Compound  Space group  Case  Theory  Result
MoMn3S4  P-43m  -  PBEsol+DMFT  max. long-lived d moment (PM state) 3.736 Bohr magnetons; max. instantaneous d moment 3.864 Bohr magnetons
Hg3Be5S7Se  P3m1  +1.6% biaxial strain in the (10-10) plane  HSE06  atomic volume 19 Å³ per atom
B2PAs  P3m1  +2.4% biaxial strain in the (0001) plane, other dimensions held  HSE06@PBE  theoretical band-gap energy 1.6 eV
ordered Hg$_{0.2}$Mg$_{0.8}$Se$_{0.4}$Te$_{0.6}$  R3m  under uniaxial strain of +1.6% in the [11$\bar{2}$0] direction  PBEsol  atomic volume 31 Å³ per atom
Ba2HfGeO6  P4/mmm  -  SevenNet-0 (machine-learned potential)  formation enthalpy -2.8 eV atom⁻¹
ordered Ga$_{0.5}$Al$_{2.5}$BN$_4$  P3m1  -  PBEsol  hole conductivity effective mass (directional harmonic mean) 0.837 mₑ
PtW$_3$  Pm$\bar{3}$n  -  PBEsol  formation enthalpy 0.0 eV atom⁻¹
ZnPtHfMg  P4$_2$/mmc  -  PBEsol  atomic volume 17 Å³ per atom